Calculations on SrMgO2 (I4_1/amd) with AFQMC yield a cohesive energy Ec of 4.990 eV per atom.
With AFQMC, we obtain for BTe (P-3m1) a cohesive energy Ec of 4.080 eV per atom.
With AFQMC, we obtain for ordered Si0.5Ge0.5O2 (I-4) a cohesive energy Ec of 5.732 eV per atom.
Calculations on LiCl (P6_3/mmc) with AFQMC yield a cohesive energy Ec of 3.610 eV per atom. Measurements on LiCl (Fm-3m) find a cohesive energy of 165.2 kcal/mol.
Calculations on stishovite (SiO2) (P4_2/mnm) with AFQMC yield a cohesive energy Ec of 6.374 eV per atom. When SiO2 (P42/mnm) is measured, the cohesive energy is 1809.7 kJ/mol (stishovite, 298 K, enthalpy of atomisation from thermochemical data).
With AFQMC, we obtain for SnSi5 (I-4m2) a cohesive energy Ec of 4.458 eV per atom.
Calculations on B4N3P (Pm) with AFQMC yield a cohesive energy Ec of 5.900 eV per atom.
Calculations on SrAl2P2 (R-3m) with AFQMC yield a cohesive energy Ec of 4.035 eV per atom.